[GGA-PBEsol] AlGa₂ (P4/mmm) (remark: without LO-TO splitting): top zone-centre optical mode = 248 cm^-1